Sr4CaAu5 (P4/mmm) by r²SCAN -> reflectance (450 nm) 26 %, reflectance (550 nm) 40 %, reflectance (633 nm) 57 %, reflectance (650 nm) 59 %